CO on p(2×2)-O/Ir(111), 0.25 ML O in fcc hollows, non-dissociative adsorption, θ = 0.98 nm⁻² by RPBE (remark: not checked against measurements) -> ΔE_ads (negative means binding) -1.75 eV
HfCp2Cl2 adsorbed on amorphous SiO2 with 2.1 OSiMe3 and 2.1 OH per nm², non-dissociative adsorption, θ = 0.69 nm⁻² by r²SCAN+rVV10 (remark: not checked against measurements; one small patch, and a learned potential made the glass; the surface is metastable, as it has a lower form) -> ΔE_ads (negative means binding) -0.96 eV
Zr(NEtMe)4 adsorbed on bare anatase TiO2(101), non-dissociative adsorption, θ = 0.52 nm⁻² by rev-vdW-DF2//r²SCAN+rVV10 (remark: not checked against measurements; partly dissociated, with a bond stretched by over 18%) -> ΔE_ads (negative means binding) -2.53 eV
dicobalt hexacarbonyl tert-butylacetylene adsorbed on hydroxylated α-Al2O3(0001), with 15.3 bridging OH per nm², non-dissociative adsorption, θ = 0.73 nm⁻² by RPBE-D3//r²SCAN+rVV10 (remark: not checked against measurements) -> ΔE_ads (negative means binding) -1.09 eV
octafluorocyclobutane adsorbed on Si(100)-(2×1), with one H on each dimer atom, coverage 0.85 per nm², intact by r²SCAN+rVV10 (remark: not checked against measurements) -> ΔE_ads (negative means binding) -0.30 eV
H2S on the GaN(0001) surface with three F atoms per four top-layer Ga, non-dissociative adsorption, θ = 0.95 nm⁻² by rev-vdW-DF2//r²SCAN+rVV10 (remark: not checked against measurements; the slab has an unscreened polarization field; a bond of the surface opens) -> ΔE_ads (negative means binding) -1.42 eV
H2O on fluorinated wurtzite ZnO(0001) (5.6 bridging F/nm²), non-dissociative adsorption, θ = 0.92 nm⁻² by HSE06-D3//r²SCAN+rVV10 (remark: not checked against measurements; the slab has an unscreened polarization field; a bond of the surface opens) -> ΔE_ads (negative means binding) -1.08 eV
CH3 on unpassivated, bare Cu(111), non-dissociative adsorption, θ = 1.14 nm⁻² by RPBE (remark: the same calculation in r2SCAN+rVV10 missed its lab check) -> ΔE_ads (negative means binding) -1.10 eV